At the BEEF-vdW on rev-vdW-DF2 geometries level, an ordered monolayer of the phosphonic acid C12H11O3P (R-PO(OH)2 → RPO3H* + ½ H2, R = biphenyl-4-yl) on pristine Ni(111) (4.81 molecules per nm², 2 per cell) (remark: this kind of calculation missed its lab check; such changes were mostly too negative) shows a change in work function on coating of -1.42 eV.
According to DD-PBE0 on HSE06 geometries, a Ga–vacancy defect pair (GaAl–VO) in alpha-aluminium oxide in R-3c (charge +1, spin 1/2, about C1 symmetry, nucleus: O with 3 Al at 1.86 to 1.97 Å and 1 Ga at 1.90 Å, 1.9 Å from the atom with the most spin) (remark: this charge is never the stable one) has an isotropic ¹⁷O hyperfine coupling a of -20.7 MHz, an axial ¹⁷O hyperfine coupling b (A∥ = a + 2b) of -5.93 MHz and a net spin on the atom (in its Voronoi cell) of 0.035 electrons.
At the LAK on r²SCAN geometries level, a Zn atom (bonded to 4 O; 3.68 Å from the defect) at an O vacancy (charge 0; the missing O was bonded to 2 In, 1 Ga and 1 Zn; nearest metals In at 1.7 Å, Zn at 1.9 Å, Ga at 2.1 Å, In at 2.7 Å and Zn at 3.7 Å) in non-crystalline In–Ga–Zn oxide with [In]:[Ga]:[Zn] = 2:1:3 (remark: such values missed their lab check; a learned potential made the glass) shows a quadrupole coupling C_Q of ⁶⁷Zn of 24.6 MHz.
At the optB88-vdW//rev-vdW-DF2 level, the reaction Zr(CH3)Cp2Cl* + H* → ZrCp2Cl* + CH4* on Al-terminated D023-ZrAl3(110) (remark: the same calculation in rev-vdW-DF2 missed its lab check; a lower minimum lies just before the saddle) shows an activation barrier from the separately adsorbed reactants of 0.68 eV.
At the B3LYP-D4/C-PCM with no outer waters level, the aqueous species Pt(NH₃)₃(OH)⁺ (square planar, singlet) shows a highest harmonic wavenumber of 3800 cm-1.
At the harmonic transition-state theory on r²SCAN+rVV10//rev-vdW-DF2 level, the reaction Sc(MeCp)3* → Sc(cyclo[C(CH2)CHCHCHCH])(MeCp)2* + H* on Sc/Si-terminated ScSi(010) (axes c < a < b) (remark: the same calculation in rev-vdW-DF2 missed its lab check on barriers) shows a log10 of the reaction probability per collision from the gas (300 °C) of 0.0.
At the rev-vdW-DF2 level, the band of the antisymmetric C-H stretch of CH3 bonded to N (the lower in wavenumber of 2 such; 4 modes per cell) at the reacting site after the step Ti(NMe2)4 → Ti(NMe2)3* + NMe2* on Ru(0001), with a quarter layer of O in hcp hollows (2×2) (1.0 nm² cell) (remark: the product may have lower forms) shows a mean length of the stretching bonds of 1.111 Å.
At the rev-vdW-DF2 level, S diffusion into the Al-terminated Al₃Ta(110) surface (1.4 S atoms/nm², from its most stable site on the surface to that 2.15 to 5 Å deep) (remark: not checked against measurements; the saddle leads to a state with a displaced host atom) shows an overall barrier (without zero-point energy) of 6.00 eV, a zero-point correction to the barrier of -0.01 eV and a rate prefactor (300 °C) of 3.3e+12 s⁻¹.
At the r2SCAN level, an As–vacancy defect pair (AsGe–VO) in rutile germanium oxide (charge -1, atom: As with 5 O at 1.94 to 2.01 Å, part of the defect) (remark: the vacancy's electrons may be shared out unevenly) shows a Bader charge of As (ground state) of 1.76 e.
According to HSE06, the V_O + 2H defect close to the β-Ga₂O₃(-201)/amorphous Al₂O₃ interface (3.3 Å into the β-Ga2O3 from interface 1) (remark: one site in one model; the passivant doesn't stay bonded at the defect; not checked against measurements) has a binding energy (positive if bound) relative to 2 free H atoms (Fermi level at the VBM of β-Ga2O3) of 9.41 eV.
At the r²SCAN-D4//ωB97X-D3(BJ) level, the homogeneous gas-phase protolytic reaction between Ga(CH₃)₃ and CH₃CH₂OH producing Ga(CH₃CH₂O)(CH₃)₂ and CH₄ shows a reaction enthalpy at 298 K of -96.4 kJ/mol.
According to rev-vdW-DF2, the reaction Al(dmap)Cl2* → Al(dmap)Cl* + Cl* on Al-terminated Ni2Al3(10-11) (dmap: 1-dimethylamino-2-propoxide) (remark: this method missed its lab check) has an activation barrier from the adsorbed reactant of 0.05 eV and an energy of the transition state relative to the gas-phase reactant of -2.05 eV.
According to r2SCAN, an O atom (bonded to 2 In and 2 Zn; 3.12 Å from the defect) at interstitial H (charge -1; as H on metal; nearest metals Zn at 1.7 Å, In at 2.1 Å, In at 2.2 Å, In at 3.0 Å and In at 3.0 Å) in amorphous In-Zn-O with In:Zn = 2:1 (remark: not checked against measurements; a learned potential made the glass; usually not the lowest form at this charge; without the cell's charged background, about 0.2 eV higher per unit of positive charge; with the core hole its sign may differ) has an initial-state O 1s binding-energy shift (relative to its element's mean in the defect-free film) of 0.31 eV and an initial-state O 1s binding-energy shift (relative to the same atom without the defect) of -0.07 eV.
According to ωB97M-V/SMD//B3LYP-D4, the second intermediate in the aqueous cleavage of the Si-N bond of SiF3-NHSiH3 (a cluster model of silicon nitride) by F⁻ (4 further explicit waters, etchant at 1 mol/L, associative path; at this point: adduct) has a Si-N Wiberg bond order (bond to the leaving group) of 0.61, an intrinsic atomic orbital charge on the central Si of 1.94 e, an intrinsic atomic orbital charge on the leaving N of -1.17 e and a Si-O Wiberg bond order (new bond) of 0.38.
According to PBEsol on r²SCAN geometries, Al dissolved in gold in Fm-3m (remark: the same calculation in r2SCAN missed its lab check on differences between solutes) has an equilibrium activation energy of diffusion by vacancies, from its most stable site of 1.10 eV.
At the HSE06 level, O-vacancy defect near the interface of an amorphous HfO₂ film on amorphous Al₂O₃ (1.9 Å into the amorphous HfO2 from interface 1, at a site bonded to 3 Hf) (remark: one site in one model; a metastable level; the glass itself may hold the carrier; the defect moves or rebonds away from this site; a lower structure may be missing; this method missed its lab check) shows a transition level above valence band of amorphous HfO2 (+2/+1) of 5.55 eV, a transition level below conduction band of amorphous HfO2 (+2/+1) of 0.00 eV, a transition level above valence band of amorphous Al2O3 (+2/+1) of 5.71 eV and a transition level below conduction band of amorphous Al2O3 (+2/+1) of -0.28 eV.
According to r2SCAN, an O atom (bonded to 2 In and 1 Ga; 3.66 Å from the defect) at interstitial H (charge -1; as a hydroxyl; nearest metals Ga at 2.4 Å, Zn at 2.4 Å, In at 2.7 Å, Ga at 3.0 Å and Ga at 3.0 Å) in non-crystalline In–Ga–Zn oxide with [In]:[Ga]:[Zn] = 1:3:2 (remark: not checked against measurements; a learned potential made the glass; metals trap two of the electrons, and in HSE06 such forms are almost never as stable as charge +1; without the cell's charged background, about 0.2 eV higher per unit of positive charge; with the core hole its sign may differ) has an initial-state O 1s binding-energy shift (relative to its element's mean in the defect-free film) of -0.54 eV and an initial-state O 1s binding-energy shift (relative to the same atom without the defect) of -0.37 eV.
According to PBEsol, the band of the Si-O stretch of OH bonded to Si (one mode per cell) at the reacting site after the step O-H* + InMe3 → O-InMe2* + CH4 on (101)-oriented alpha-cristobalite SiO₂ with 4.9 Q3 Si-OH surface sites per nm² (1.6 nm² cell) (remark: not checked against measurements; the product may have lower forms; rough, from few k-points) has an infrared intensity (per cell, summed over both in-plane directions) of 270 km/mol.
According to transition-state theory on rev-vdW-DF2//r²SCAN+rVV10, the ligand transfer F* + Al(CH3)3 → CH3* + AlF(CH3)2, which hands CH3 to a top La atom (originally bonded to 9 F; already with 2 CH3 in place of as many F) on LaF₃(0001) (1.33 nm² cell) (remark: r2SCAN+rVV10 missed its lab check on barriers; a higher saddle may lie on the way; the barrier may be largely the molecule's release from another site; the products lie above the transition state) has a log10 of the rate of crossing the barrier in s⁻¹ (from the gas at 1 Torr, per free site, 250 °C) of -6.1, a log10 of the rate of crossing the barrier in s⁻¹ (from the gas at 1 Torr, per free site, 350 °C) of -5.3, a log10 of the rate constant of crossing the barrier in s⁻¹ (from the adsorbed state, 150 °C) of -8.1, a log10 of the rate constant of crossing the barrier in s⁻¹ (from the adsorbed state, 250 °C) of -4.2 and a log10 of the rate constant of crossing the barrier in s⁻¹ (from the adsorbed state, 350 °C) of -1.6.
According to HSE06, a Mg–vacancy defect pair (MgGa–VGa) in wurtzite gallium(III) nitride (net spin 2 μB at charge +2 and 1 μB at charge +1) (remark: the same atoms are lower as another defect) has a transition level above valence band (+2/+1) of 0.48 eV and a transition level below conduction band (+2/+1) of 2.73 eV.
At the HSE06 ΔSCF level, a Si atom (bonded to 4 O at 1.62 to 1.86 Å; 2.3 Å from the defect's centre; 1.9 Å into the amorphous SiO2 from the interface) at an O vacancy (charge +2; 2.0 Å into the amorphous SiO2 from the interface) in a stack of SiO2 on 4H-SiC(11-20) (remark: atoms' shifts narrowly missed their lab check; one small model of the interface; atoms move off their sites; the frozen core made Si's shifts 12% too large in test molecules) shows a core-level Si 2p binding-energy shift (relative to the same atom without the defect) of 2.28 eV.
At the r2SCAN level, a single N atom inserted into amorphous W₃₆Si₁₄N₅₀ (in one cell, at the highest saddle of the easiest endless path, with nearby atoms W 1.78, W 1.95, W 2.42 Å away, without zero-point energy) (remark: not checked against measurements; an unconverged hop may be higher; exchange with the host's own atoms wasn't searched, and may be easier; for H in metallic glasses such barriers are mostly above the measured ones; a learned potential made the glass) shows an activation energy of permeation (per atom, from N2 gas) of 2.30 eV and an activation energy of diffusion of 4.28 eV.
At the DD-PBE0 on HSE06 geometries level, a Ge–H defect pair (Ge(Al)–Hᵢ) in wurtzite aluminium nitride (charge +1, spin 1/2, about Cs symmetry, nucleus: Al with 4 N at 1.87 to 1.92 Å, 4.04 Å from the atom with the most spin, mean of 2 alike) (remark: this charge is never the stable one; the isotropic part lacks core polarization) shows an isotropic ²⁷Al hyperfine coupling a of 16.9 MHz and an axial ²⁷Al hyperfine coupling b (A∥ = a + 2b) of 1.92 MHz.
At the HSE06 level, Bi on Si's site next to Se on Si's site in diamond cubic Si in Fd-3m (in its lowest form at each charge) shows a lowest principal value of the elastic dipole (positive if it expands the crystal) (charge 0) of 8.2 eV, a middle principal value of the elastic dipole (positive if it expands the crystal) (charge 0) of 8.2 eV and a highest principal value of the elastic dipole (positive if it expands the crystal) (charge 0) of 15.1 eV.